First-principles data

germanium (Ge) (Pm-3m, #221), 10 GPa
functional: WC+SOC
D(E) averaged from about 0.2 eV below to about 0.2 eV above EF: 0.440 states/eV per atom
average band velocity magnitude at EF: 14.63 10⁵ m/s

PtSeTe (P-6m2, #187)
functional: DFT (LDA)
D(E) averaged from about 0.2 eV below to about 0.2 eV above EF: 0.545 states/eV per atom

CoCu (R-3m)
functional: DFT-PBEsol
D(E) averaged from about 0.2 eV below to about 0.2 eV above EF: 0.995 states/eV per atom
average band velocity magnitude at EF: 3.395 10⁵ m/s
degree of spin polarisation around EF: -65.56 %
maximum local spin moment: 1.566 μB

FeCo3Ni (R3m, #160)
functional: r2SCAN+rVV10
D(E) averaged from about 0.2 eV below to about 0.2 eV above EF: 0.794 states/eV per atom
degree of spin polarisation around EF: -67.22 %
maximum local spin moment: 2.827 μB

Al2Cu (P-3m1)
functional: MS2
D(E) averaged from about 0.2 eV below to about 0.2 eV above EF: 0.265 states/eV per atom
average band velocity magnitude at EF: 9.489 10⁵ m/s

titanium ditelluride (TiTe2), ultrathin sheet
functional: DFT (r2SCAN)
D(E) averaged from about 0.2 eV below to about 0.2 eV above EF: 0.376 states/eV per atom

AgCu2Sb (F-43m, #216), 6 GPa
functional: DFT (r2SCAN)
D(E) averaged from about 0.2 eV below to about 0.2 eV above EF: 0.276 states/eV per atom
average band velocity magnitude at EF: 6.495 10⁵ m/s

TiNiSi2 (P4/mmm, #123)
functional: DFT (r2SCAN)
D(E) averaged from about 0.2 eV below to about 0.2 eV above EF: 0.446 states/eV per atom
average band velocity magnitude at EF: 4.584 10⁵ m/s

molybdenum mononitride (MoN) (P63/mmc, #194)
functional: PBE+D2
D(E) averaged from about 0.2 eV below to about 0.2 eV above EF: 0.399 states/eV per atom

C15 ScAl2
functional: WC
D(E) averaged from about 0.2 eV below to about 0.2 eV above EF: 0.615 states/eV per atom

nickel disilicide (NiSi2) (I4/mcm, #140), (001)-plane biaxial strain: +0.8%
functional: DFT (LDA)
D(E) averaged from about 0.2 eV below to about 0.2 eV above EF: 0.321 states/eV per atom
strain energy Es: 1.951 meV atom⁻¹
mean biaxial stress (tension positive): 3.098 GPa

zinc tin nitride (ZnSnN2) (P-6m2, #187)
functional: PBE+D3
D(E) averaged from about 0.2 eV below to about 0.2 eV above EF: 0.261 states/eV per atom
average band velocity magnitude at EF: 2.857 10⁵ m/s